Calculated properties

ferroelectric orthorhombic HfO2, Ta-on-Hf substitution neighboring an Y-on-Hf substitution, charge -1, spin 1/2, about C1 symmetry, nucleus: O with 3 Hf at 2.13 to 2.25 Å and 1 Ta at 2.14 Å, 2.14 Å from the atom with the most spin by DD-PBE0 on HSE06 geometries (remark: the electron may be partly the host's own; the sign means little, as η is near 1) -> ¹⁷O quadrupole coupling constant 1.02 MHz